{"formula": "RhAu3", "sg": "Pm-3m, No. 221", "xc": "RPA@PBEsol", "remark": "doubtful: it includes the strain energy of another functional's geometry", "energy of mixing from Au and Rh in the Fm-3m structure [meV/atom]": 153.8}